First-principles data

Calculations on a (010)-oriented ordered Ge0.5Si0.5P surface in Cm, monoclinic (5.2 Å thick film) with BLYP (remark: doubtful: it includes the strain energy of another functional's geometry) yield a surface energy of 0.4 J/m².
With HSEsol, we obtain for a neutral silicon monovacancy (next to 3 Ge and 1 Si) in ordered Ge0.25Si0.75 in R3m, rhombohedral (28 atoms per supercell) a calculated widest gap near the Fermi level of 0.501 eV and a calculated gap between filled and empty levels of 0.000 eV.
Calculations on an arsenic-for-germanium substitution in wurtzite Si0.5Ge0.5 in P6_3mc, hexagonal (substitution level 1/18) with PET-OMAD-S (machine-learned potential) yield a substitution energy of 0.3 eV.
Calculations on a neutral Sb vacancy (4-fold site) in SrCu2Sb2 in P4/nmm (30-atom cell, from the pure elements) with PET-OMat-S (machine-learned potential) yield a formation energy of 0.5 eV.
With r2SCAN meta-GGA, we obtain for a (100)-oriented dinickel silicide surface in Pnma, orthorhombic (10.0 Å thick film) a density of states within about 0.2 eV of the Fermi level of 0.459 states/eV per atom.
Measurements on SnO2 (P42/mnm) find an electron affinity of 4.45 eV. With PW91, we obtain for a (001)-oriented rutile tin dioxide surface (8.0 Å thick film) an electron affinity of 5.9 eV.
With MACE-MPA-0 (machine-learned potential), we obtain for a neutral lithium monovacancy in LiCu3 in I4/mmm, tetragonal (copper-rich, 32 atoms/cell) a formation energy of 1.1 eV.
Calculations on Mg4SiGe in P4/mmm with DFT (PBE) yield a shear modulus (Hill average) of 42.44 GPa, a Young's modulus (Hill average) of 100.3 GPa, an energy of mixing from Mg2Si and Mg2Ge in the Fm-3m structure of 0.194 meV/atom, a Poisson's ratio (Hill average) of 0.181, a longitudinal speed of sound in a polycrystal of 6.573 km/s and a transverse speed of sound in a polycrystal of 4.100 km/s.
With DFT (PBE), we obtain for a neutral C vacancy in Ti2CN in R-3m (28-atom cell, from the pure elements) a formation energy of 0.8 eV.
Calculations on a bismuth-for-selenium substitution in WVS2Se2 in P-6m2, hexagonal (substitution level 1/8) with DFT (PBE) yield a density of states within about 0.4 eV of the Fermi level of 0.363 states/eV per atom, a spin polarisation near the Fermi level of -4.75 % and a largest spin moment on one atom of 0.422 μB.
Calculations on a (110)-oriented HfNiSi surface in F-43m, cubic (6.1 Å thick film) with PET-OMat-S (machine-learned potential) yield a surface energy of 2.2 J/m².
With DFT (PBE), we obtain for Ti2Ni2GeSi in Pmn2_1, orthorhombic a density of states within about 0.4 eV of the Fermi level of 0.571 states/eV per atom.
In the lab, MoO3 (Pnma) shows an ionisation energy of 9.5 eV. With DFT (PBEsol), we obtain for a freestanding sheet of molybdenum trioxide-II in P2_1/m, monoclinic (1 monolayer) an ionization energy of 8.5 eV.
Calculations on In4GaAlP6 in Pm with DFT (PBE) yield a calculated widest gap near the Fermi level of 0.807 eV and a calculated gap between filled and empty levels of 0.807 eV.
Calculations on a (11-20)-oriented CrCdSTe surface in P3m1, trigonal (3.8 Å thick film) with DFT (PBEsol) yield a mean distance to the nearest neighbour of 2.529 Å, a distance between the film's outermost nuclei of 3.032 Å and a shortest distance between two atoms of 2.342 Å.
With r2SCAN+rVV10, we obtain for a freestanding sheet of boron oxide in R-3c, rhombohedral (4-layer stack) an electron effective mass of 0.58 electron masses.